Calculated properties

Task: estimate the DFT-r2SCAN result for a (100)-oriented slab of Ga2InAuLa (~9 Å thick ({100} of the parent tetragonal lattice), outermost Ga replaced by Sn).
Answer: near-Fermi-level density of states (DOS, window half-width ≈ 0.2 eV) 0.365 states/eV per atom

Task: estimate the DFT-PBEsol result for a MoTaSi(100) slab (Pnma) (thickness t = 10.2 Å).
Answer: near-Fermi-level density of states (DOS, window half-width ≈ 0.2 eV) 0.734 states/eV per atom

Task: estimate the r2SCAN+SOC result for the (11-20) surface of Sc2SbS (R3m) (5.6 Å film).
Answer: near-Fermi-level density of states (DOS, window half-width ≈ 0.2 eV) 0.600 states/eV per atom

Q: What does DFT-r2SCAN give for a La6C2N(010) slab (C2/m) (thickness t = 3.6 Å)?
A: The near-Fermi-level density of states (DOS, window half-width ≈ 0.2 eV) is 1.207 states/eV per atom.